| Crystal | Case | Functional | Remark | Result |
|---|---|---|---|---|
| the gas-phase reaction [InEt]2 → 2 InEt | - | ωB97M(2)//PBE0-D3(BJ) | - | dissociation enthalpy at 298 K 38.3 kJ/mol |
| non-crystalline SiO2 with 4.1 surface OH groups per square nanometer | butylsilane adsorbed, surface cell area 1.45 nm² | transition-state theory on rev-vdW-DF2//r²SCAN+rVV10 | not checked against measurements; one patch of a glass that a learned potential made; the slab has a lower form | Arrhenius activation energy of molecular desorption (250 °C) 0.56 eV; log10 of the rate constant of molecular desorption in s⁻¹ (150 °C) 10.6; log10 of the rate constant of molecular desorption in s⁻¹ (250 °C) 11.9; log10 of the rate constant of molecular desorption in s⁻¹ (350 °C) 12.8 |
| EtSH adsorbed on hydroxylated bixbyite Y2O3(111), with 3.1 bridging OH per nm² | coverage 0.52 per nm², reacted: split into C2H5S (on Y) and H (on O), 1 S-H bond opened | HSE06-D3//r²SCAN+rVV10 | not checked against measurements; other products may be lower | reactive adsorption energy from the gas (negative if exothermic) -2.23 eV |
| a-InGaZnO4 (low density, 5.53 g/cc) | O atom (bonded to 1 Ga and 3 Zn; 3.79 Å from the defect) at an O vacancy (charge +2; the missing O was bonded to 1 In, 1 Ga and 1 Zn; nearest metals Zn at 2.4 Å, In at 2.5 Å, Ga at 2.7 Å, Zn at 3.0 Å and In at 3.2 Å) | LAK on r²SCAN geometries | such values missed their lab check; a learned potential made the glass | quadrupole coupling C_Q of ¹⁷O 1.91 MHz |
| rearranged form of fluorinated rutile TiO2(110), with terminal F and bridging F, after replacing 3.5 O per nm² by 2 F each | reaction O(surface) + F2(g) → 2 F(surface) + 1/2 O2(g), 1.15 nm² cell | HSE06//r²SCAN+rVV10 | not checked against measurements; a rebuilt layer, which a real surface needn't reach; sensitive to the slab's thickness | mean reaction energy (from zero up to this coverage) -4.01 eV |
| near-interfacial nitrogen vacancy in the SiO2/GaN(1-100) system | 6.2 Å into the GaN from interface 2, site bonded to 4 Ga | DFT-r2SCAN | one site in one model; shallow levels aren't counted | stable charge with the Fermi level at the VBM of GaN 1 e; stable charge with the Fermi level at the CBM of GaN 0.00 e |
| non-crystalline HfO2 with 6.7 surface OH groups per square nanometer | inhibitor layer of imidazole (bound by imidazole + OH* → C3H3N2* + H2O), surface cell area 1.19 nm² | HSE06-D3(BJ)//r²SCAN+rVV10 | r2SCAN+rVV10 missed its lab check on layers' densities and losses; one patch of a glass that a learned potential made | reaction energy per added molecule (from 0 to 0.8 per nm²) -0.10 eV; reaction energy per added molecule (from 0.8 to 1.7 per nm²) 0.38 eV; reaction energy per added molecule (from 1.7 to 2.5 per nm²) -0.07 eV |
| S interstitial defect inside an unsupported 2H-MoS2 monolayer with 2% in-plane biaxial compressive strain | - | r²SCAN+rVV10 | the same atoms are lower as another defect; such values missed their lab check | transition level above valence band (0/-1) 1.78 eV; transition level below conduction band (0/-1) 0.25 eV; transition level relative to the vacuum level (0/-1) -4.33 eV |